Computed values

r2SCAN+rVV10 run on adsorbed Mo cluster of 3 atoms on alpha-cristobalite SiO2 (101) having 4.9 Si-CH3 terminations per nm², energetically best mounded or standing shape finished: min. d(Mo–Mo), intracluster = 2.15 Å, d_min(H_surf) = 2.34 Å, Σq_Bader over the cluster atoms = 0.22 e, total Hirshfeld spin moment of the cluster = 1.7 Bohr magnetons, binding energy of the cluster to the surface, relative to the free cluster in the same frozen geometry (positive if bound) = 1.03 eV
r2SCAN+rVV10 run on a 6-atom Mo cluster on bare TiN(100), lowest flat-lying form finished: min. d(Mo–Mo), intracluster = 2.32 Å, d_min(N_surf) = 2.00 Å, Σq_Bader over the cluster atoms = 0.38 e, total Hirshfeld spin moment of the cluster = 3.2 Bohr magnetons, binding energy of the cluster to the surface, relative to the free cluster in the same frozen geometry (positive if bound) = 12.99 eV